Ta2Sr3O8 [C2/c, monoclinic] was studied in r2SCAN meta-GGA, where its bulk modulus equals 95 GPa.